Simulation summary

According to PBEsol, Si: silicon with 1 B, 1 O and 1 H added, and 2 Si removed, structure d68aed has an energy relative to the initial configuration of 0.35 eV.

According to DFT (r2SCAN), MoS2: monolayer MoS2 with 1 Mo, 1 O and 2 H added, structure 41fffc has an energy relative to the initial configuration of -0.25 eV.

According to PBEsol, AlN: AlN with 2 O added and 3 N removed, in charge state +2, structure 62e3cc has an energy relative to the initial configuration of -1.20 eV.

At the PBEsol level, low quartz (SiO$_2$) incorporating an additional 1 N and 1 O (geometry 768744) shows an energy relative to the initial configuration of -3.25 eV.

According to PBEsol, SiC: 4H-SiC with 1 C, 2 N and 1 P added, and 3 Si removed, structure 9ea45c has an energy relative to the initial configuration of -1.56 eV.

At the DFT (r2SCAN) level, TiN: the TiN(001) surface with 1 O, 1 Si, 2 Ti and 2 H added, and 1 N removed, structure 05f081 shows an energy relative to the initial configuration of 0.18 eV.

At the PBEsol level, HfO2: polar orthorhombic HfO2 with 1 H added, in charge state +1, structure 88b0ec shows an energy relative to the initial configuration of -0.67 eV.

At the DFT (r2SCAN) level, C: diamond with 1 C and 3 H added, in charge state +1, structure c6eec4 shows an energy relative to the initial configuration of -2.67 eV.

At the PBEsol level, InP: InP with 3 P removed, in charge state +1, structure 301f6f shows an energy relative to the initial configuration of -0.28 eV.

According to PBEsol, Ru: the Ru(0001) surface with 2 O and 1 H added, structure bc2d7a has an energy relative to the initial configuration of -0.37 eV.

According to PBEsol, Cu: the Cu(111) surface with 2 Si and 2 H added, structure 0e8fc9 has an energy relative to the initial configuration of -1.40 eV.

According to PBEsol, ZrO2: monoclinic ZrO2 with 1 N, 1 Ti and 1 H added, and 1 Zr removed, in charge state −2, structure 2e080a has an energy relative to the initial configuration of -2.57 eV.

According to PBEsol, the defect complex in GaAs obtained by removing 2 Ga and adding 1 As, 1 Zn and 1 H (q = −2, configuration 554200) has an energy relative to the initial configuration of -3.21 eV.

According to PBEsol, WSe2: monolayer WSe2 with 2 O added and 1 Se removed, structure 64de3f has an energy relative to the initial configuration of -0.22 eV.

According to DFT (r2SCAN), Al2O3: the α-Al2O3(0001) surface with 2 F, 2 O and 2 H added, structure 29f458 has an energy relative to the initial configuration of -6.28 eV.

According to PBEsol, Ge: germanium with 3 O added, structure 2ca268 has an energy relative to the initial configuration of -3.70 eV.

At the PBEsol level, GaN: GaN with 1 C, 1 O and 1 H added, and 2 Ga and 1 N removed, structure ef134e shows an energy relative to the initial configuration of 0.12 eV.

According to PBEsol, MoSe2: monolayer MoSe2 with 1 Mo, 1 Ti and 1 H added, structure 31527f has an energy relative to the initial configuration of -1.63 eV.

At the PBEsol level, InSe monolayer with 3 extra O and 1 extra Se (model 352945) shows an energy relative to the initial configuration of -0.46 eV.

According to PBEsol, InAs: the InAs(110) surface with 1 O and 1 Si added, structure 4aa29c has an energy relative to the initial configuration of -0.76 eV.